DFT results

LDA run on NpAlGa (P6/mmm, no. 191), P6/mmm site ordering, fraction of unlike pairs = 20% (remark: doubtful) finished: formation energy from the elements = 0.0 eV/atom